DFT results

Within DFT-PBEsol, a slab model of the (110) surface of FeNi (parent-cubic {110} orientation, with a thickness of about 10 Å) is found to have a cell length a of 4.317 Å, a cell parameter along the b axis of 4.317 Å, a mean NN distance of 2.405 Å and a separation of the outermost nuclei along the surface normal of 8.508 Å.
Within r2SCAN+D3(BJ), Hg2TeBr3 (P21/c, monoclinic) is found to have a cell length a of 7.559 Å, a cell parameter along the b axis of 10.02 Å, a c of 11.65 Å and a conventional unit-cell parameter β of 122.2 °.
Cu2ScYO2Se2 (P4mm, tetragonal) was studied in DFT (r2SCAN), where its cell length a equals 3.781 Å, its c equals 8.740 Å, its density equals 5.992 g/cm^3, its mean NN distance equals 2.315 Å and its average distance from Se to its 4 nearest neighbors equals 2.503 Å.
Y4La (R-3m, rhombohedral) was studied in DFT (r2SCAN), where its cell length a equals 3.642 Å, its c equals 44.29 Å, its density equals 4.841 g/cm^3, its mean NN distance equals 3.597 Å and its shortest interatomic contact equals 3.586 Å.
Zn3Hg2MgTe6 (P3m1, trigonal) was studied in DFT (r2SCAN), where its cell length a equals 4.459 Å and its c equals 22.10 Å.
Within DFT (r2SCAN), a substitutional Sb impurity at the Mo site (Sb_Mo) in MoN (P3m1, trigonal) (site fraction 1/18) is found to have a cell length a of 2.880 Å, a c of 2.883 Å, a mean dopant–neighbour distance over the 6 closest atoms of 2.371 Å and a relative change in mean atomic volume of 2.783 %.
Within DFT (r2SCAN), a substitutional Bi impurity at the Hg site (Bi_Hg) (next to 4 Te) in Zn5Hg2Se2Te5 (P1, triclinic) (site fraction 1/4) is found to have a cell length a of 4.293 Å, a cell parameter along the b axis of 7.496 Å, a c of 13.17 Å, a mean dopant–neighbour distance over the 4 closest atoms of 3.094 Å and a relative change in mean atomic volume of 1.228 %.
Within DFT (r2SCAN), CuCo (R-3m, rhombohedral) is found to have a cell length a of 2.490 Å, a c of 24.75 Å, a density of 9.178 g/cm^3, a mean NN distance of 2.453 Å and a shortest interatomic contact of 2.416 Å.
NiPt2Ti3Ge3 (Imm2, orthorhombic) was studied in DFT (r2SCAN), where its cell length a equals 4.124 Å, its cell parameter along the b axis equals 12.37 Å, its c equals 5.874 Å, its density equals 8.980 g/cm^3, its mean NN distance equals 2.484 Å and its shortest interatomic contact equals 2.452 Å.
Within DFT-PBEsol, AlInY2N4 (Pm, monoclinic) is found to have a cell length a of 5.422 Å, a cell parameter along the b axis of 3.587 Å and a c of 6.255 Å.
A substitutional S impurity at the N site (S_N) in MgLiBN2 (I-4m2, tetragonal) (site fraction 1/18) was studied in DFT (r2SCAN), where its cell length a equals 3.841 Å, its c equals 8.901 Å, its ⟨d_NN⟩ at the dopant site equals 1.707 Å and its relative change in mean atomic volume equals 4.317 %.
Within DFT (r2SCAN), a substitutional Ge impurity at the O site (Ge_O) (site 2 of 3) in theta-Al2O3 (site fraction 1/36) is found to have a cell length a of 12.08 Å, a cell parameter along the b axis of 2.931 Å, a c of 5.689 Å, a mean dopant–neighbour distance over the 4 closest atoms of 2.372 Å and a relative change in mean atomic volume of 3.942 %.